With ωB97M-V//ωB97X-D3(BJ), we obtain for the gas-phase dissociative electron attachment e⁻ + BMe(OH) → BMe + OH⁻ (remark: not checked against measurements) a thermochemical threshold at 0 K of 3.37 eV.
Calculations on the gas-phase ion-pair dissociation e⁻ + B2(OH)4 → HOB(OH)B(O)OH⁺ (rearranged) + H⁻ + e⁻ (parent molecule: tetrahydroxydiboron) with r²SCAN-D4//ωB97X-D3(BJ) (remark: not checked against measurements) yield a thermochemical threshold at 0 K of 8.71 eV.
Calculations on the dissociative (e,2e) reaction of gas-phase OsI yielding Os⁺ and atomic I with PBE0-D3(BJ)//ωB97X-D3(BJ) (remark: not checked against measurements) yield a thermochemical threshold at 0 K of 10.76 eV.
With CCSD(T)//ωB97X-D3(BJ), we obtain for the gas-phase electron-impact dissociative ionization TaF4Cl + e⁻ → F⁺ + TaF3Cl + 2e⁻ (remark: not checked against measurements) a thermochemical threshold at 0 K of 23.23 eV.